r2SCAN+U run on iron chromium oxide FeCr2O6 [No. 136] finished: largest atomic moment = 3.92 μB, magnetisation = 0.27 T, size of the spin polarisation at Fermi level = 100 %, lead of parallel spins over the best other order = -13.3 meV per magnetic atom
G0W0@HSE06 run on MoCs10As14O3SI2 [No. 1], start: HSE06 finished: least direct gap by G0W0 from HSE06 = 2.50 eV, excess of the least direct gap over the band gap by G0W0 from HSE06 = 0.08 eV
DFT-r2SCAN run on lithium manganese selenide LiMnSe2 [No. 58] finished: volume = 19 Å³/atom
DFT-r2SCAN run on Zn3CoFe2Sr3As6 [No. 59] finished: calculated band gap = 0.2 eV
r2SCAN+rVV10 run on cobalt indium phosphide Co3In2P4 [No. 11] finished: energy of formation = -0.3 eV/atom
DFT-r2SCAN run on FeGa [Pm-3m], no spin finished: energy of formation = 0.2 eV/atom
PET-MAD, on structures that it relaxed and DFT didn't run on nickel palladium germanide NiPdGe [No. 129], (111) surface (remark: on (111), next to Ni) finished: barrier to splitting adsorbed H2 by a learned potential, which relaxed the structures = 0.04 eV, transition-state energy for splitting H2 by a learned potential, which relaxed the structures = -0.46 eV, energy of H2's fragments side by side by a learned potential, which relaxed the structures = -0.80 eV
r2SCAN+U run on SrMnC2O6 [No. 149] finished: volume = 12 Å³/atom